First-principles data

Task: estimate the rev-vdW-DF2 result for the reaction step from RuF5* and AlH3* to AlH3F* and RuF4* on the Ru(0001) facet (remark: this method missed its lab check).
Answer: ΔE‡ from the separately adsorbed reactants 0.21 eV

Task: estimate the r2SCAN+rVV10//rev-vdW-DF2 result for the reaction Al(CH3)2* + MoBr4* → Al(CH3)2Br* + MoBr3* on Mo(110) (remark: the same calculation in rev-vdW-DF2 missed its lab check; only an estimate, as no saddle converged; a reactant or product has no intact minimum).
Answer: ΔE‡ from the separately adsorbed reactants 0.81 eV

Q: What does rev-vdW-DF2 give for the reaction Rh(cod)(Cp)* + H* → Rh(cod)* + CpH* on Rh(111) (cod: 1,5-cyclooctadiene) (remark: this method missed its lab check; the path may rise further; only an estimate, as no saddle converged)?
A: The ΔE‡ from the separately adsorbed reactants is 0.98 eV.